crystal & case & method & remark & ionisation energy [eV] \\
\hline
WMoSe3Te & sheet, +1.5% uniaxial strain along a shortest lattice vector & PBEsol & doubtful & 5.3 \\
BiSbSe2Te & two-dimensional (2D) nanosheet & PBEsol & - & 5.6 \\
WS2 & sheet & PBEsol & - & 5.7 \\
Pt3TeS2Se3 & two-dimensional (2D) nanosheet, in-plane εxx = εyy = -1% & LDA & - & 5.8 \\
HfSnS4 & two-dimensional (2D) nanosheet & PBEsol+SOC & - & 6.5 \\
WMoSeS2Te & two-dimensional (2D) nanosheet, -0.8% uniaxial strain along the shortest lattice vector & PBE & doubtful & 5.8 \\
BiSbTe3 & two-dimensional (2D) nanosheet & rSCAN & - & 5.3 \\
Bi3SbSe2Te4 & two-dimensional (2D) nanosheet & RPBE & doubtful & 5.6 \\
ordered AlTe0.5Se0.5 & two-dimensional (2D) nanosheet & PBEsol & doubtful & 5.2 \\
AuHO2 & sheet, -0.75% uniaxial strain along a shortest lattice vector & r²SCAN & doubtful & 6.7 \\
BiGe2SbS5 & sheet, +1.5% biaxial strain in its plane & r²SCAN & doubtful & 5.8 \\
WSSe & two-dimensional (2D) nanosheet & PBE & doubtful & 5.0 \\
GST-124 & two-dimensional (2D) nanosheet & PBE & doubtful & 5.3 \\
AlI3 & sheet, +1% biaxial strain in its plane & PBE & - & 6.3 \\
germanium(II) telluride & two-dimensional (2D) nanosheet & PBE & - & 4.2 \\
In3GaTe2Se2 & two-dimensional (2D) nanosheet, +2% in-plane uniaxial strain perpendicular to the shortest lattice vector, other dimensions fixed & PBEsol & - & 5.6 \\
BiSbS3 & two-dimensional (2D) nanosheet, +1.5% in-plane uniaxial strain perpendicular to the shortest lattice vector & PBE & doubtful & 6.1 \\
Ge2TeSe & sheet, +2% uniaxial strain along a shortest lattice vector & PBE & - & 4.5 \\
HfO2 & sheet & LAK & - & 8.3 \\
CdSnCl6 & two-dimensional (2D) nanosheet & PBE & - & 8.0 \\
hafnium(IV) selenide & two-dimensional (2D) nanosheet & PBE & - & 5.6 \\
MoSTe & two-dimensional (2D) nanosheet & r²SCAN+rVV10 & doubtful & 4.6 \\
nickelous chloride & two-dimensional (2D) nanosheet & PBE & - & 6.6 \\
germanium(II) iodide & two-dimensional (2D) nanosheet & PBE & - & 6.0 \\